DFT results

We ran HSE06 on r²SCAN geometries on an O atom (bonded to 2 In and 1 Ga at 1.91 to 2.09 Å) in In-Ga-O in the amorphous phase (In:Ga at. ratio 1:5) (sample 2, generated by quenching, no defect introduced) (remark: such values missed their lab check; a learned potential made the glass) and found that its quadrupole coupling C_Q of ¹⁷O is 5.62 MHz.
When the reaction Ru(EtCp)2 → C14H17Ru* + H* (by C-H scission, on the surface's metal atoms; Ru(EtCp)2 = bis(ethylcyclopentadienyl)ruthenium) on clean TiN(100) (1.16 nm² periodic slab model) is calculated with r²SCAN+rVV10 (remark: this method missed its lab check on barriers; crowded by its periodic images), the transition-state energy (relative to the separated reactants) is 0.33 eV.
When surface-bound SiH$_{3}$CH$_{3}$ on silicon-terminated CoSi$_{2}$(111) is calculated with r²SCAN+rVV10//rev-vdW-DF2 (remark: the same calculation in rev-vdW-DF2 missed its lab check on binding energies), the harmonic free energy of adsorption at 10 Pa (200 °C) is 0.77 eV, the harmonic free energy of adsorption at 10 Pa (300 °C) is 0.97 eV and the harmonic free energy of adsorption at 10 Pa (400 °C) is 1.17 eV.
When a Mn$_\text{La}$ center in hexagonal La$_{2}$O$_{3}$ (spin-polarized, total moment 4 μB at charge state 0 and 5 μB at charge state -1) is calculated with HISS (remark: this method missed its lab check), the transition level above valence band (0/-1) is 2.57 eV and the transition level below conduction band (0/-1) is 3.32 eV.
When the reaction O-H* + Hf(MeCp)2Me2 → O-Hf(MeCp)Me2* + MeCpH (Hf(MeCp)2Me2 = dimethylbis(methylcyclopentadienyl)hafnium) on amorphous TiO$_{2}$ surface bearing 4.1 OH groups per nm² (cell footprint 1.46 nm², gas pressure set to 10 Pa) is calculated with transition-state theory on rev-vdW-DF2//r²SCAN+rVV10 (remark: this method missed its lab check on sticking probabilities; an upper limit; one patch of a glass that a learned potential made; with estimated vibrations), the log10 of the net rate per site in s⁻¹, ignoring competing reactions (150 °C) is -2.8, the log10 of the net rate per site in s⁻¹, ignoring competing reactions (250 °C) is -2.8, the log10 of the net rate per site in s⁻¹, ignoring competing reactions (350 °C) is -2.7 and the log10 of the net rate per site in s⁻¹, ignoring competing reactions (450 °C) is -2.7.
We ran DD-RSH-CAM + a hydrogenic model with r²SCAN's band mass on an Y$_\text{Cd}$ center in greenockite (CdS) (remark: this method missed its lab check) and found that its transition level above valence band (+1/0) is 2.78 eV and its transition level below conduction band (+1/0) is 0.03 eV.
We ran optB88-vdW//rev-vdW-DF2 on an adsorbed hydrogen atom on a ruthenium (10$\bar{1}$5) surface already bearing 1.8 acetylacetonate groups per square nanometer (1.69 nm² cell, acac: acetylacetonate) (remark: the same calculation in rev-vdW-DF2 missed its lab check on clean surfaces; the clean surface's cell may differ in width) and found that its change in adsorption energy from the clean surface (positive if weaker) is 0.05 eV.
We ran PBEsol on a Cu$_\text{Ta}$ center in body-centered cubic Ta (remark: this method missed its lab check) and found that its relaxation volume is -5.3 Å³, its slope of the formation energy with tensile biaxial strain in the (110) plane is 65 meV/% and its slope of the formation energy with tensile strain under uniaxial stress along [100] is 18 meV/%.
We ran r²SCAN on a Ru$_\text{i}$ center in MoN [Pnma] and found that its Bader charge of Ru is 0.33 e, its magnetic moment of Ru is 0.0 μB, its relaxation volume is 20.2 Å³, its shortest Ru-N distance is 1.90 Å and its shortest Ru-Mo distance is 2.44 Å.
We ran BEEF-vdW on rescaled rev-vdW-DF2 geometries on Zn in place of one Pd atom in the top plane of the Pd(111) surface (remark: the same calculation in rev-vdW-DF2 missed its lab check on pure metals) and found that its substitution energy (Zn taken from solid Zn, Pd returned to solid Pd) is -1.50 eV and its segregation energy (from the like site 4.5 Å deep, negative if this site is favored) is -0.01 eV.
When the aqueous cleavage of the Si-O bond of Si(OH)-O at a corner of the prism Si6O9, on the edge between its two triangles, whose other corners bear H (a cluster model of SiO2) by acid hydrolysis with H3O⁺ (microsolvated by 3 extra waters, 1 mol/L etchant, associative route) is calculated with LC-ωPBE-D3(BJ)/SMD//B3LYP-D4 (remark: this method missed its lab check; the change with temperature is unreliable; probably too high, as the hydronium must stay beside the bond), the log10 of the Eyring rate per bond in s⁻¹ (80 °C, 1 mol/L of etchant) is -3.2 and the log10 of the Eyring rate per bond in s⁻¹ (160 °C, 1 mol/L of etchant) is -1.8.
When the reaction Si2H6(g) + H* → Si2H5* + H2(g) (exchange with a surface group; the molecule's Si atom gives one of its own H atoms to the leaving group, and takes the surface's) at a surface Si atom that is rebonded to a step on H-covered Si(001)-2×1 with rebonded SB steps (4.73 nm² simulation cell) is calculated with RPBE//r²SCAN+rVV10 (remark: not checked against measurements), the adsorption energy before reaction (negative if bound) is 0.35 eV, the reaction energy (from the separated reactants to the separated products) is 0.16 eV, the reaction energy (from the separated reactants to the adsorbed products, before desorption) is 0.22 eV and the desorption energy of the gaseous product is -0.06 eV.
When the third transition state in the aqueous cleavage of the Si-Si bond of SiH2(OH)-SiH(SiH3)2 (a cluster model of silicon) by HF (3 further explicit waters, etchant at 1 mol/L, associative path; at this point: 3 H transfers) is calculated with ωB97M-V/SMD//B3LYP-D4, the intrinsic atomic orbital charge on the central Si is 1.43 e and the intrinsic atomic orbital charge on the leaving Si is -0.27 e.
We ran LAK on r²SCAN geometries on an In atom (bonded to 6 O; 3.83 Å from the defect) at interstitial H (charge -1; as H on metal; nearest metals Zn at 1.7 Å, Ga at 1.9 Å, In at 3.0 Å, In at 3.3 Å and Zn at 3.4 Å) in InGaZnO$_{4}$ in the amorphous state (remark: such values missed their lab check, which had only other elements; a learned potential made the glass; usually not the lowest form at this charge) and found that its quadrupole coupling C_Q of ¹¹⁵In is 153 MHz.
We ran r²SCAN-D4/SMD//B3LYP-D4 on the process S(O)$_{2}$(OH)(OOH) + SiH$_{2}$(SiH$_{3}$)$_{2}$ → H$_{2}$SO$_{4}$ + SiH$_{2}$(SiH$_{3}$)(OSiH$_{3}$) in the aqueous phase (undissociated species, c = 1 mol/L, pure H2O as implicit solvent only) (remark: checked against only a few measurements) and found that its Gibbs energy of reaction at 25 °C is -491.1 kJ/mol.
When the loss of Cl⁻ from SiCl$_{2}$(NH$_{3}$) on gas-phase electron attachment to leave neutral SiCl(NH$_{3}$) is calculated with r²SCAN-D4//ωB97X-D3(BJ) (remark: not checked against measurements), the thermochemical threshold energy at 0 K is 0.82 eV.